Crystal; Case; Method; Remark; Result
bare Ru(0001) surface; Ru atom (bonded to 4 O, and to Ru of the surface) of intact adsorbed RuO4, surface concentration Γ = 0.99 nm⁻²; r2SCAN ΔSCF on r2SCAN+rVV10 geometries; "its lab check passed, but had no case like this; partly dissociated, with a bond stretched by over 18%; at best metastable, as a reacted form is lower; less sure for a transition metal in a compound"; "EB(Ru 3d5/2) (EF = 0, calibrated to one experimental line) 281.36 eV; XPS chemical shift of Ru 3d5/2 from the substrate component 1.37 eV; initial-state contribution to the Ru 3d5/2 core-level shift relative to the substrate peak 1.45 eV; Ru 3d5/2 XPS shift due to final-state effects, measured from the substrate's own peak -0.08 eV"
clean RuAl(110); "surface Ru atom (bonded to 6 Al and 4 Ru, and to C and Si of the adsorbate; 0.3 Å above the adsorbate-free surface's top heavy atom) beside reacted SiMe3(NHSiMe3) (split into C5H16NSi2 (on Ru) and CH3 (on Ru)), surface concentration Γ = 1.00 nm⁻²"; r2SCAN ΔSCF on r2SCAN+rVV10 geometries; "its lab check passed, but had no case like this; its calibration, in a metal, may not carry over; other products may be lower"; EB(Ru 3d5/2) (EF = 0, calibrated to one experimental line) 279.08 eV